Calculations on Mg3WIr4 (P4/mmm) with DFT (r2SCAN) yield an interband imaginary permittivity ε″ at 0.5 eV of 72, an interband imaginary permittivity ε″ at 0.75 eV of 52, an interband imaginary permittivity ε″ at 1 eV of 31, an interband imaginary permittivity ε″ at 1.25 eV of 27, an interband imaginary permittivity ε″ at 1.5 eV of 28 and an interband imaginary permittivity ε″ at 2 eV of 22.

With r2SCAN+rVV10, we obtain for BaCuSb (P-6m2) an interband imaginary permittivity ε″ at 0.5 eV of 0.00, an interband imaginary permittivity ε″ at 0.75 eV of 0.00, an interband imaginary permittivity ε″ at 1 eV of 0.04, an interband imaginary permittivity ε″ at 1.25 eV of 0.34, an interband imaginary permittivity ε″ at 1.5 eV of 3.1 and an interband imaginary permittivity ε″ at 2 eV of 24.

With r2SCAN+rVV10, we obtain for Y6Sb3As2Se (C2/m) an interband imaginary permittivity ε″ at 3 eV of 11 and an interband imaginary permittivity ε″ at 5 eV of 9.3.

Calculations on Ca3Ag5 (P-62m) with DFT (r2SCAN) yield an interband imaginary permittivity ε″ at 0.5 eV of 53, an interband imaginary permittivity ε″ at 0.75 eV of 19, an interband imaginary permittivity ε″ at 1 eV of 35, an interband imaginary permittivity ε″ at 1.25 eV of 23, an interband imaginary permittivity ε″ at 1.5 eV of 16 and an interband imaginary permittivity ε″ at 2 eV of 6.6.

Calculations on Cu5ZnAl2 (I4/mmm) with DFT (r2SCAN) yield an interband imaginary permittivity ε″ at 3 eV of 14 and an interband imaginary permittivity ε″ at 5 eV of 6.1.

With DFT (r2SCAN), we obtain for Pd5In (C2/m) an interband imaginary permittivity ε″ at 0.5 eV of 87, an interband imaginary permittivity ε″ at 0.75 eV of 56, an interband imaginary permittivity ε″ at 1 eV of 38, an interband imaginary permittivity ε″ at 1.25 eV of 30, an interband imaginary permittivity ε″ at 1.5 eV of 24 and an interband imaginary permittivity ε″ at 2 eV of 17.

With DFT (r2SCAN), we obtain for Pd5Se8 (F-43m) an interband imaginary permittivity ε″ at 0.5 eV of 17, an interband imaginary permittivity ε″ at 0.75 eV of 28, an interband imaginary permittivity ε″ at 1 eV of 35, an interband imaginary permittivity ε″ at 1.25 eV of 22, an interband imaginary permittivity ε″ at 1.5 eV of 30 and an interband imaginary permittivity ε″ at 2 eV of 23.

With DFT (r2SCAN), we obtain for RuPt2Au (R-3m) an interband imaginary permittivity ε″ at 0.5 eV of 138, an interband imaginary permittivity ε″ at 0.75 eV of 116, an interband imaginary permittivity ε″ at 1 eV of 75, an interband imaginary permittivity ε″ at 1.25 eV of 49, an interband imaginary permittivity ε″ at 1.5 eV of 35 and an interband imaginary permittivity ε″ at 2 eV of 27.

Calculations on Hf3GeC (Cmcm) with DFT (r2SCAN) yield an interband imaginary permittivity ε″ at 3 eV of 14 and an interband imaginary permittivity ε″ at 5 eV of 9.4.

Calculations on ordered VMnFeGe0.5Si0.5 (P-4m2) with DFT (r2SCAN) yield an interband imaginary permittivity ε″ at 0.5 eV of 0.19, an interband imaginary permittivity ε″ at 0.75 eV of 0.46, an interband imaginary permittivity ε″ at 1 eV of 4.7, an interband imaginary permittivity ε″ at 1.25 eV of 13, an interband imaginary permittivity ε″ at 1.5 eV of 25 and an interband imaginary permittivity ε″ at 2 eV of 54.

With DFT (r2SCAN), we obtain for La2Rh4GaGe3 (P-4m2) an interband imaginary permittivity ε″ at 0.5 eV of 63, an interband imaginary permittivity ε″ at 0.75 eV of 56, an interband imaginary permittivity ε″ at 1 eV of 41, an interband imaginary permittivity ε″ at 1.25 eV of 24, an interband imaginary permittivity ε″ at 1.5 eV of 18 and an interband imaginary permittivity ε″ at 2 eV of 14.

With DFT (r2SCAN), we obtain for YRu6As4 (P-6m2) an interband imaginary permittivity ε″ at 3 eV of 18 and an interband imaginary permittivity ε″ at 5 eV of 10.

Calculations on Ti3Ni4Zn2 (P-3m1) with DFT (r2SCAN) yield an interband imaginary permittivity ε″ at 3 eV of 19 and an interband imaginary permittivity ε″ at 5 eV of 7.5.

With DFT (r2SCAN), we obtain for TmNi4Au (F-43m) an interband imaginary permittivity ε″ at 3 eV of 7.7 and an interband imaginary permittivity ε″ at 5 eV of 6.3.

With r2SCAN+rVV10, we obtain for CaInAs (P4/nmm) an interband imaginary permittivity ε″ at 3 eV of 7.6 and an interband imaginary permittivity ε″ at 5 eV of 7.9.

Calculations on Cu2InF8 (I422) with DFT (r2SCAN) yield an interband imaginary permittivity ε″ at 3 eV of 0.60 and an interband imaginary permittivity ε″ at 5 eV of 1.9.

With r2SCAN+rVV10, we obtain for TiTe2 (R-3m) an interband imaginary permittivity ε″ at 0.5 eV of 6.4, an interband imaginary permittivity ε″ at 0.75 eV of 22, an interband imaginary permittivity ε″ at 1 eV of 36, an interband imaginary permittivity ε″ at 1.25 eV of 13, an interband imaginary permittivity ε″ at 1.5 eV of 7.5 and an interband imaginary permittivity ε″ at 2 eV of 4.9.

Calculations on TiAu4 (Immm) with DFT (r2SCAN) yield an interband imaginary permittivity ε″ at 3 eV of 23 and an interband imaginary permittivity ε″ at 5 eV of 6.6.

With DFT (r2SCAN), we obtain for Ca3AgGa (Cmcm) an interband imaginary permittivity ε″ at 0.5 eV of 78, an interband imaginary permittivity ε″ at 0.75 eV of 37, an interband imaginary permittivity ε″ at 1 eV of 24, an interband imaginary permittivity ε″ at 1.25 eV of 19, an interband imaginary permittivity ε″ at 1.5 eV of 13 and an interband imaginary permittivity ε″ at 2 eV of 6.0.

With DFT (r2SCAN), we obtain for SrAuGa2Ge (Imm2) an interband imaginary permittivity ε″ at 0.5 eV of 122, an interband imaginary permittivity ε″ at 0.75 eV of 62, an interband imaginary permittivity ε″ at 1 eV of 41, an interband imaginary permittivity ε″ at 1.25 eV of 25, an interband imaginary permittivity ε″ at 1.5 eV of 19 and an interband imaginary permittivity ε″ at 2 eV of 12.

With DFT (r2SCAN), we obtain for Ta5Ru6Zn (Cmmm) an interband imaginary permittivity ε″ at 0.5 eV of 52, an interband imaginary permittivity ε″ at 0.75 eV of 37, an interband imaginary permittivity ε″ at 1 eV of 29, an interband imaginary permittivity ε″ at 1.25 eV of 23, an interband imaginary permittivity ε″ at 1.5 eV of 22 and an interband imaginary permittivity ε″ at 2 eV of 22.

Calculations on Pt3Cu4 (Imm2) with DFT (r2SCAN) yield an interband imaginary permittivity ε″ at 0.5 eV of 99, an interband imaginary permittivity ε″ at 0.75 eV of 58, an interband imaginary permittivity ε″ at 1 eV of 46, an interband imaginary permittivity ε″ at 1.25 eV of 41, an interband imaginary permittivity ε″ at 1.5 eV of 28 and an interband imaginary permittivity ε″ at 2 eV of 19.

With DFT (r2SCAN), we obtain for TiCu3Ga (Cmcm) an interband imaginary permittivity ε″ at 3 eV of 16 and an interband imaginary permittivity ε″ at 5 eV of 9.7.

With r2SCAN+rVV10, we obtain for Cu2VSe4 (P-42m) an interband imaginary permittivity ε″ at 0.5 eV of 7.5, an interband imaginary permittivity ε″ at 0.75 eV of 3.2, an interband imaginary permittivity ε″ at 1 eV of 0.45, an interband imaginary permittivity ε″ at 1.25 eV of 2.3, an interband imaginary permittivity ε″ at 1.5 eV of 2.5 and an interband imaginary permittivity ε″ at 2 eV of 7.6.